Computed values

We ran PBEsol on orthorhombic Sc5PTe4 (#71) and found that its V/N is 23.1 Å³ per atom. We ran rVV10 on C8H2Br4O4 (C2/m) (remark: without LO-TO splitting) and found that its highest phonon wavenumber at q = 0 (without LO–TO splitting) is 2847 cm^-1. We ran B1WC on orthorhombic Ag2HgGeSe4 (#31) and found that its theoretical band-gap energy is 0.15 eV. When tetragonal SrPbSe2 (#123) is calculated with r2SCAN, the ρ_calc is 6.215 g/cm^3, the mean distance to the closest neighbouring atom is 3.113 Å, the cell parameter a is 4.402 Å, the length of lattice vector c is 6.242 Å and the average distance from the Pb site to its 6 nearest neighbors is 3.116 Å. When Ti2Mo3 (R-3m) (on the lattice of V2Mo3) is calculated with HSE06, the theoretical band-gap energy is 0.00 eV. We ran MACE-MPA-0+D3(BJ) (machine-learned potential) on CS2 (Pnma) (at 1 GPa) (remark: doubtful: it relaxed to a cell whose proportions differ from the given one's by over 8%) and found that its lowest zone-center optical phonon frequency (negative if imaginary) is 48.41 cm^-1. We ran LDA on tetragonal Zr2VAu (#123) and found that its theoretical band-gap energy is 0.00 eV. We ran r2SCAN on monoclinic Cu2SiSe3 (#9) (-0.8% equibiaxial strain in (010)) and found that its electron band mass is 0.12 mₑ. We ran PBEsol on orthorhombic Hf2TiFe4Ge4 (#71) and found that its formation enthalpy is -0.49 eV/atom. When HfSnPtS6 (P3m1) (on the lattice of HfSnPtSe6) is calculated with HSE06+D3(BJ), the theoretical lowest direct bandgap is 2.040 eV. When SnCd3Se4 (I4/mmm) is calculated with r2SCAN, the cell parameter a is 5.782 Å, the length of lattice vector c is 11.47 Å, the ρ_calc is 6.681 g/cm^3, the mean distance to the closest neighbouring atom is 2.843 Å, the shortest center-to-vertex distance in the Cd coordination polyhedron is 2.794 Å and the longest Cd–X distance (X = first-shell neighbor) is 2.892 Å. When ZrScNi7 (Cm) is calculated with r2SCAN, the mean first-shell distance ⟨R⟩ for the Ni site is 2.538 Å. When tetragonal CSe2 (#136) (under 2 GPa pressure) is calculated with LDA, the V/N is 22.2 Å³ per atom. We ran SevenNet-l3i5 (machine-learned potential) on tetragonal CaSeO4 (#88) and found that its V/N is 13.0 Å³ per atom. We ran EV93 on hexagonal Mn3Ge (#194) and found that its magnetic moment per atom is 1.21 Bohr magnetons per atom. As measured, Mn3Ge (D0_22, I4/mmm) has a saturation moment per atom of 0.23 μB (298 K, composition Mn3.4Ge). When I-Cu2WS4 is calculated with rev-vdW-DF2, the C33 is 26.32 GPa, the C44 is 12.12 GPa and the Hill-averaged Poisson ratio is 0.223. When monoclinic Y3Pd2Mg4 (#12) is calculated with PBEsol, the formation enthalpy is -0.42 eV/atom. When monoclinic C6H4BCl3N2Te (#12) is calculated with HSE06+D3(BJ), the formation enthalpy is -0.21 eV/atom. When SrPtCl6 (R-3m) is calculated with optB88-vdW (remark: doubtful: it includes the strain energy of another functional's geometry), the formation enthalpy is -1.43 eV/atom. When orthorhombic BaRu2Ge2 (#70) (under 3 GPa pressure) is calculated with SevenNet-l3i5 (machine-learned potential), the V/N is 21.3 Å³ per atom. When rhombohedral NaNCO (#160) (under 12 GPa pressure) is calculated with GLLB-SC, the theoretical lowest direct bandgap is 8.075 eV. When hexagonal CaYSe2 (#194) is calculated with HSE06, the theoretical band-gap energy is 0.00 eV. When orthorhombic Pb3CdSe4 (#38) is calculated with HSE06, the theoretical lowest direct bandgap is 1.147 eV and the mh* (harmonic average over directions) is 0.193 mₑ. We ran HSE06 on orthorhombic Sr2TaNO3 (#71) (+3% equibiaxial strain in (001)) and found that its theoretical lowest direct bandgap is 1.789 eV, its E(ε) − E(0) is 23.82 meV/atom and its direction-averaged in-plane stress σip (positive for tension) is 8.311 GPa.